With PBEsol, we obtain for NaAgIn2S4 in C2/m (at 2 GPa) a unit cell dimension a of 14.48 Å, a b of 3.725 Å, a unit-cell edge length c of 6.407 Å, a crystal density of 5.198 g/cm³, a ⟨d_NN⟩ of 2.640 Å and a minimum first-shell coordination distance d_min of Na of 2.782 Å.
Calculations on Pb3S2Se in P2/m with PBEsol yield a unit cell dimension a of 7.302 Å, a b of 4.217 Å, a unit-cell edge length c of 10.33 Å, a crystal density of 7.986 g/cm³, a ⟨d_NN⟩ of 2.965 Å and a cell angle beta (conventional cell) of 90.00 degrees.
With PBEsol, we obtain for InAl5P2As4 in Pmm2 (-2.4% biaxial strain parallel to (010)) a unit cell dimension a of 3.915 Å, a b of 4.090 Å, a unit-cell edge length c of 16.62 Å, a crystal density of 3.815 g/cm³, a ⟨d_NN⟩ of 2.407 Å and a minimum first-shell coordination distance d_min of In of 2.511 Å.
Calculations on Sn3Pb3C4Ge2 in P3m1 (at 1.5 GPa) with rev-vdW-DF2 yield a unit cell dimension a of 3.869 Å, a unit-cell edge length c of 19.68 Å, a crystal density of 7.622 g/cm³, a ⟨d_NN⟩ of 2.296 Å, a minimum first-shell coordination distance d_min of Ge of 2.554 Å and a longest Ge bond length in the first coordination shell of 2.766 Å.
With PBEsol, we obtain for Fe2PtPd in Pmmm a unit cell dimension a of 2.675 Å, a b of 3.714 Å, a unit-cell edge length c of 5.353 Å, a crystal density of 12.90 g/cm³ and a ⟨d_NN⟩ of 2.649 Å.
Calculations on Al3B3N4As2 in P3m1 with r2SCAN+D3(BJ) yield a unit cell dimension a of 2.946 Å, a unit-cell edge length c of 20.69 Å, a crystal density of 3.409 g/cm³, a ⟨d_NN⟩ of 1.842 Å, a minimum first-shell coordination distance d_min of As of 2.044 Å and a longest As bond length in the first coordination shell of 2.511 Å.
Calculations on Ga3AlO6 in Cm (at 4 GPa) with PBE yield a unit cell dimension a of 12.24 Å, a b of 3.036 Å, a unit-cell edge length c of 5.788 Å, a crystal density of 5.271 g/cm³, a ⟨d_NN⟩ of 1.842 Å and a minimum first-shell coordination distance d_min of Al of 1.781 Å.
Calculations on TiPd2Zn in Fm-3m with PBEsol yield a unit cell dimension a of 6.137 Å, a crystal density of 9.370 g/cm³ and a ⟨d_NN⟩ of 2.658 Å.